Calculations on In4Au2Pd in #166 with GGA-PBEsol yield a density of states within about 0.2 eV of the Fermi level of 0.373 states/eV per atom.
Calculations on AgRh8 in #139 (on the lattice of Pt8Ag) with r²SCAN yield a density of states within about 0.2 eV of the Fermi level of 1.505 states/eV per atom.
With LDA, we obtain for Zr2SnSe3Te3 in #156 a density of states within about 0.2 eV of the Fermi level of 0.198 states/eV per atom.
Calculations on RuSe4 in #12 (+3% biaxial strain in the (001) plane, other dimensions held) with LDA yield a density of states within about 0.2 eV of the Fermi level of 0.323 states/eV per atom.